Calculated properties

formula; symmetry; system; theory; result
ordered GaSb0.25P0.25As0.5; Pm, monoclinic; m/n superlattice, m = 1, n = 1; DFT (PBEsol); "mean nearest-neighbour (NN) distance of phosphorus for a coordination number of 4 2.409 Å; mean nearest-neighbour (NN) distance of antimony for a coordination number of 4 2.573 Å"
MgGeAsP; I212121; 1 + 1 superlattice; DFT (r2SCAN); mean nearest-neighbour (NN) distance of phosphorus for a coordination number of 4 2.448 Å